Q: What does DFT-r2SCAN give for LiInO2 in R-3m?
A: The CBM effective mass is 0.36 m₀.

Task: estimate the vdW-DF3-opt1 result for Ge2HfO8Si in Pmmm, no. 47.
Answer: CBM effective mass 0.35 m₀

Task: estimate the r2SCAN+rVV10 result for ordered GaP0.25As0.5Sb0.25 in Amm2, no. 38 (remark: doubtful: the gap is so narrow that the bands may be inverted).
Answer: CBM effective mass 0.05 m₀

Q: What does DFT-PBEsol give for NaPCO in R-3 (remark: doubtful)?
A: The CBM effective mass is 1.70 m₀.

Task: estimate the DFT-r2SCAN result for GaKS4Sn in I-4, no. 82.
Answer: CBM effective mass 0.51 m₀

Q: What does DFT-r2SCAN give for ordered Sn0.5Si0.5HfO4 in Cmmm, no. 65?
A: The CBM effective mass is 0.42 m₀.

Task: estimate the BEEF-vdW result for RbIBr2 (rubidium dibromoiodide) in P6_3/mmc, no. 194 (remark: doubtful: it relaxed to a cell whose proportions differ from the given one's by over 8%).
Answer: CBM effective mass 0.73 m₀

Task: estimate the HLE17 result for SrPb3S4 in Cmmm (remark: doubtful).
Answer: CBM effective mass 0.25 m₀

Task: estimate the WC result for Br4Cl2PtTl2 in I4/mmm, no. 139.
Answer: CBM effective mass 0.40 m₀

Q: What does HLE16 give for Al2Ga3N6Sc in P-4m2, no. 115?
A: The CBM effective mass is 0.36 m₀.

Q: What does DFT (LDA) give for H2ILa in P-3m1, no. 164?
A: The CBM effective mass is 0.92 m₀.

Q: What does LAK give for ordered AgGaSe0.5Te1.5 in C2, no. 5?
A: The CBM effective mass is 0.10 m₀.

Q: What does MS1 give for Ba3BeN2O in P4/mmm?
A: The CBM effective mass is 0.53 m₀.

Task: estimate the PBEsol+D3(BJ) result for AgBC4P2N2 in Cmm2 (remark: doubtful).
Answer: CBM effective mass 2.85 m₀

Q: What does DFT-r2SCAN give for Ac4N2O2BrCl in C222?
A: The CBM effective mass is 0.39 m₀.

Task: estimate the DFT-r2SCAN result for Bi6O8S in R-3, no. 148.
Answer: CBM effective mass 0.49 m₀